First-principles data

Within r2SCAN meta-GGA, a neutral N vacancy in Ta2N in P-31m is found to have a change of the net moment by a vacancy of 0.00 μB.